Simulation summary

oxidative addition RhH(CO)₃(g) + N₂H₄(g) → RhH(NH₂)₂(CO)₃(g) | PW6B95-D3(BJ)//ωB97X-D3(BJ) (remark: the same calculation in ωB97M-V missed its lab check on transition metals' reaction enthalpies) | ΔH_rxn at 298 K 10.2 kJ/mol
gas-phase addition Rh(Me-amd)(CO)₂ + N₂H₄ = Rh(Me-amd)(NH₂)₂(CO)₂, Me-amd: N,N'-dimethylacetamidinate | ωB97M-V//ωB97X-D3(BJ) (remark: this method missed its lab check on transition metals' reaction enthalpies) | ΔH_rxn at 298 K 14.2 kJ/mol | Gibbs free energy change for the reaction at 100 °C and 1 bar 75.6 kJ/mol | Gibbs free energy change for the reaction at 200 °C and 1 bar 91.6 kJ/mol | Gibbs free energy change for the reaction at 300 °C and 1 bar 107.1 kJ/mol | Gibbs free energy change for the reaction at 400 °C and 1 bar 122.3 kJ/mol
the gas-phase protolysis Hf(N(CH3)2)4 + H2O2 → Hf(N(CH3)2)3(OOH) + HN(CH3)2 | PBE0-D3(BJ)//ωB97X-D3(BJ) (remark: the same calculation in ωB97M-V missed its lab check on transition metals' reaction enthalpies) | ΔH_rxn at 298 K -73.6 kJ/mol
ligand redistribution Ti(C₂H₅)₂F₂(g) + Zn(C₂H₅)₂(g) → Ti(C₂H₅)₃F(g) + Zn(C₂H₅)F(g) | ωB97M-V//ωB97X-D3(BJ) (remark: not checked against measurements) | ΔH_rxn at 298 K 107.3 kJ/mol | Gibbs free energy change for the reaction at 100 °C and 1 bar 106.8 kJ/mol | Gibbs free energy change for the reaction at 200 °C and 1 bar 106.8 kJ/mol | Gibbs free energy change for the reaction at 300 °C and 1 bar 106.7 kJ/mol | Gibbs free energy change for the reaction at 400 °C and 1 bar 106.6 kJ/mol
gas-phase reaction MoCp2 + Si(OH)(CH3)(OSiH3)2 → MoH(OSi(CH3)(OSiH3)2)Cp2, second reactant: a molecular model of a silanol beside a methyl; surface modeled: a low-k organosilicate | r²SCAN-D4//ωB97X-D3(BJ) (remark: not checked against measurements) | ΔH_rxn at 298 K -134.6 kJ/mol
vapour-phase ligand metathesis Al(C₂H₅)₂(CH₃) + Al(CH₃)₃ → 2 Al(C₂H₅)(CH₃)₂ | PW6B95-D3(BJ)//ωB97X-D3(BJ) (remark: not checked against measurements) | ΔH_rxn at 298 K -0.3 kJ/mol
bimolecular gas-phase insertion step GeH₂ + SiH₂I₂ → GeH₂ISiH₂I | CCSD(T)//ωB97X-D3(BJ) | ΔH_rxn at 298 K -186.0 kJ/mol
gas-phase conversion of MoOCl₃ to MoO(HCOO)Cl₂ via protonolysis by HCOOH with release of HCl | PBE0-D3(BJ)//ωB97X-D3(BJ) (remark: the same calculation in ωB97M-V missed its lab check on transition metals' reaction enthalpies) | ΔH_rxn at 298 K -15.2 kJ/mol